Na2HOCl in P21/m / r2SCAN+D3(BJ)-ATM / static dielectric constant 5.9
Ba$_{4}$N$_{2}$HI in R$\bar{3}$m, +1.5% [0001] uniaxial strain / r2SCAN / static dielectric constant 56.3